Computed values

Formula  Symmetry  System  Method  Remark  Result
La3PdCu3  Imm2  neutral Cu vacancy (next to 2 Cu), 35-atom cell  DFT (r2SCAN)  -  density of states N(E) averaged over approximately E_F ± 0.4 eV 0.828 states/eV per atom
monoclinic MgMn2Cl6  C2/m  isolated sheet, 2-layer slab  r2SCAN+rVV10  not the ground state  calculated band-gap energy 2.97 eV
tetragonal YGe2TaO8  I-4m2  neutral v_Ge (site 1 of 2), 36-site supercell  GW (G0W0 from r2SCAN)  -  calculated HOMO-LUMO gap 2.337 eV
monoclinic GaAl3N2P2  Cm  (010) face, 6.9 Å thick layer  DFT-PBEsol  -  VBM depth below vacuum 5.29 eV